DFT results

Formula	Functional	Remark	Relative energy of substitutional Ti, referenced to the most stable Ti state there [eV]	Energy of the Ti_Al–V_Al pair relative to the most stable Ti state there [eV]
Ti diffusion along the Σ3 (111)[1-10] symmetric tilt grain boundary in fcc Al	r²SCAN	this method missed its lab check	0.00	0.55